With r2SCAN, we obtain for perovskite NaSbO<sub>3</sub> an ion-clamped dielectric constant (r²SCAN) of 3.89.
With r2SCAN, we obtain for Ba4 Fe1 Mn1 Nb1 O12 Sb1 (space group P4<sub>2</sub>mc, #105) a maximum altermagnetic spin splitting of 0.35 eV, a mean altermagnetic band splitting of 0.082 eV and an E(lowest non-altermagnetic order) − E(lowest altermagnetic order) of 8.4 meV per magnetic atom.